Simulation summary

- InGaZnO$_4$ (amorphous), Ga atom (bonded to 4 O; 3.50 Å from the defect) at interstitial H (charge -1; as H on metal; nearest metals Ga at 1.6 Å, In at 2.1 Å, In at 2.7 Å, Zn at 3.3 Å and In at 3.4 Å): HSE06 on r2SCAN geometries (remark: such values missed their lab check; a learned potential made the glass; usually not the lowest form at this charge) ⁷¹Ga C_Q 30.6 MHz